Task: estimate the HSE result for substitutional tungsten on the tantalum site in orthorhombic intermetallic TiTaRuCo (Pmmm, no. 47) (1/8 substitution) (remark: doubtful: it includes the strain energy of another functional's geometry).
Answer: substitution energy 1.26 eV

Task: estimate the SOGGA result for In substituting for Ga (site 4 of 5) in Ga5AlNP5 (Pm) (1 in 10) (remark: doubtful: it includes the strain energy of another functional's geometry).
Answer: substitution energy 0.64 eV

Task: estimate the r²SCAN result for substitutional palladium on the silver site (10-fold site) in rhombohedral intermetallic SrAuAg₂ (R3m, no. 160) (1/16 substitution).
Answer: substitution energy -0.40 eV

Q: What does GGA-PBEsol give for substitutional chlorine on the oxygen site in cubic Zr₃Al₂O (zirconium aluminum oxide) (P4₁32, no. 213) (1/4 substitution)?
A: The substitution energy is 3.84 eV.

Task: estimate the GGA-PBEsol result for substitutional mercury on the aluminum site (site 1 of 2) in orthorhombic intermetallic Nb₁₂MoAl₃ (Pmmm, no. 47) (1/6 substitution).
Answer: substitution energy 0.79 eV

Q: What does DFT-LDA give for Si substituting for O in tetragonal BaO2 (I4/mmm) (1 in 16) (remark: doubtful: it includes the strain energy of another functional's geometry)?
A: The substitution energy is 4.92 eV.

Q: What does TPSS give for substitutional germanium on the aluminum site (next to 4 As) in tetragonal GaAl₃P₂As₂ (P4̄m2, no. 115) (1/12 substitution) (remark: doubtful: it includes the strain energy of another functional's geometry)?
A: The substitution energy is 1.69 eV.

Q: What does BLYP give for substitutional palladium on the iridium site in rutile-type IrO₂ (1/8 substitution) (remark: doubtful: it includes the strain energy of another functional's geometry)?
A: The substitution energy is 1.38 eV.